Computed values

Crystal & Space group & Case & Method & Remark & Result \\
\hline
orthorhombic intermetallic HfFe$_2$Ni$_3$ & Imm2, no. 44 & - & HSE & - & volume 13 Å³ per atom \\
L12 TaCo$_3$ & Pm-3m, no. 221 & $\mathrm{Sb_{Ta}}$ defect, doped with 25% antimony & HSE & - & density of states within about 0.4 eV of the Fermi level 0.337 states/eV per atom \\
triclinic NiTeO$_4$ & P-1, no. 2 & neutral $\mathrm{Te_{Ni}}$ defect, supercell of 36 atoms & HSE & doubtful: the cell's symmetry or starting geometry may have kept it from a lower structure & calculated widest gap near the Fermi level 1.312 eV; calculated gap between filled and empty levels 0.140 eV \\
Mn6Co5Ge & Cmmm & - & GGA-PBEsol & - & volume 12 Å³ per atom \\
monoclinic magnesium niobium oxide Mg$_5$NbO$_6$ & C2/m, no. 12 & - & SevenNet-0 (machine-learned potential) & - & volume 10 Å³ per atom \\
orthorhombic vanadium chromium boride VCrB$_2$ & Amm2, no. 38 & neutral $\mathrm{Va_{B}}$ defect (site 2 of 2), supercell of 28 atoms & rMS-RPBEl & - & density of states within about 0.4 eV of the Fermi level 0.453 states/eV per atom \\
Mn2AuC & R-3m & (11-20) surface, 8.6 Å film & BEEF-vdW & - & density of states within about 0.2 eV of the Fermi level 0.609 states/eV per atom; spin polarisation near the Fermi level -27.62 %; largest spin moment on one atom 2.942 μB \\
CsK2Au2 & Cmc21 & (100) surface, 10.3 Å film & r²SCAN & - & density of states within about 0.2 eV of the Fermi level 0.508 states/eV per atom \\
rhombohedral intermetallic Pt$_3$Ni$_4$ & R-3m, no. 166 & - & r²SCAN-L & - & density of states within about 0.4 eV of the Fermi level 1.239 states/eV per atom; spin polarisation near the Fermi level -48.11 %; largest spin moment on one atom 0.787 μB \\
(100) tetragonal intermetallic Co$_4$Pt$_4$Ni surface & I4/mmm, no. 139 & film thickness 7.9 Å & DFT-LDA & - & net moment 1.0 μB per atom \\
Pt7Al & Fm-3m & Hg substituting for Al, 1 in 4 & r²SCAN & - & substitution energy 2.4 eV \\
monoclinic mercury phosphide HgP$_2$ & Cm, no. 8 & - & GGA-PBEsol & doubtful: it relaxed to a cell whose proportions differ from the given one's by over 8% & elastic constant C13 10.20 GPa; elastic constant C33 31.79 GPa; elastic constant C44 2.53 GPa; Poisson's ratio (Hill average) 0.297 \\
(100) orthorhombic intermetallic Au$_2$InSn surface & Pmmn, no. 59 & film thickness 8.5 Å & r²SCAN & - & mean distance to the nearest neighbour 2.792 Å; distance between the film's outermost nuclei 6.710 Å; shortest distance between two atoms 2.756 Å \\
orthorhombic CdHg$_2$Se$_2$Te & Cmc2$_1$, no. 36 & - & MACE-MPA-0 (machine-learned potential) & without LO-TO splitting & top optical phonon 159 cm⁻¹ \\
NbW2MoS8 & Imm2 & Bi substituting for W, 1 in 4 & HISS & - & density of states within about 0.4 eV of the Fermi level 0.259 states/eV per atom \\
rhombohedral lanthanum gold oxide LaAuO & R-3m, no. 166 & - & r²SCAN & - & mean electron mass 0.67 electron masses \\